{"formula": "ZrLaBa₂O₆", "sg": "C2/m", "case": "-2.4% [010] uniaxial strain, lateral dimensions fixed", "xc": "PBEsol", "density of states within about 0.2 eV of the Fermi level [states/eV per atom]": 0.894, "energy relative to the unstrained cell [meV/atom]": 4.975, "uniaxial stress, positive in tension [GPa]": -4.285}
{"formula": "Al₃Ca₂Ge", "sg": "P-6m2", "xc": "PBEsol", "bulk modulus [GPa]": 44}